Simulation summary

low quartz (SiO$_2$), $\mathrm{N_{O}}$-$\mathrm{N_{O}}$, charge +1, spin 1/2, about C1 symmetry, nucleus: O with 2 Si at 1.59 to 1.63 Å, 2.74 Å from the atom with the most spin by r2SCAN on HSE06 geometries (remark: in a test radical the isotropic part was over 25% off the all-electron value) -> isotropic ¹⁷O HFCC -6.56 MHz, ¹⁷O anisotropic hfi parameter (A∥ − a)/2 -2.64 MHz
monoclinic HfO2 (P21/c), C on O's site next to a vacancy of O, charge -1, spin 1/2, on the O site with 4 Hf at a mean 2.20 Å and the O site with 3 Hf at a mean 2.08 Å, about C1 symmetry, nucleus: O with 3 Hf at 2.05 to 2.14 Å, 3.61 Å from the atom with the most spin by DD-PBE0 on HSE06 geometries -> isotropic ¹⁷O HFCC -10.9 MHz, ¹⁷O anisotropic hfi parameter (A∥ − a)/2 -2.71 MHz, ¹⁷O quadrupole coupling constant 0.84 MHz, Voronoi spin population of the atom 0.041 electrons